At the DFT (PBEsol) level, indium scandium oxide (InScO3) [P6_3/mmc] (at the lattice parameters of InGaO3) (remark: without LO-TO splitting) shows a maximum zone-center phonon frequency (no LO-TO splitting) of 738 cm⁻¹.